Calculated properties

Q: What does optB88-vdW give for NiSr3Sb2O9 [P-3m1]?
A: The computed energy band gap is 0.0 eV.

Q: What does CAM-B3LYP give for AuAlTiSe4 [I-4]?
A: The computed energy band gap is 4.3 eV.

Q: What does vdW-DF2 give for calcium zirconium oxide (Ca4Zr3O10) [I4/mmm]?
A: The computed energy band gap is 3.3 eV.

Q: What does HSE06 give for lead tin telluride (Pb5Sn2Te7) [Immm] (Immm ordering, 48% unlike pairs)?
A: The computed energy band gap is 0.8 eV.

Task: estimate the HSE06 result for intermetallic Ti2RhAl5 [C2/m].
Answer: computed energy band gap 0.0 eV

Task: estimate the ωB97X result for gold silver chloride (AuAgCl6) [P312] (remark: doubtful).
Answer: computed energy band gap 5.6 eV

Q: What does HSE06 give for thallium rubidium lanthanum oxide (TlRbLa2O4) [P-6m2]?
A: The computed energy band gap is 3.1 eV.

Task: estimate the HSE06 result for AgBiSb2Te4 [Fmmm].
Answer: computed energy band gap 0.0 eV

Task: estimate the HSE06 result for Ba4AsBr5 [Immm].
Answer: computed energy band gap 2.2 eV

Q: What does r²SCAN give for intermetallic Ru2Ni [Pnma]?
A: The computed energy band gap is 0.0 eV.

Q: What does LDA give for intermetallic NbWMn4 [P-3m1] (+3% (0001) biaxial strain)?
A: The computed energy band gap is 0.0 eV.

Q: What does r²SCAN give for intermetallic ZnAu2Ga [P6_3/mmc] (under 7.5 GPa pressure)?
A: The computed energy band gap is 0.0 eV.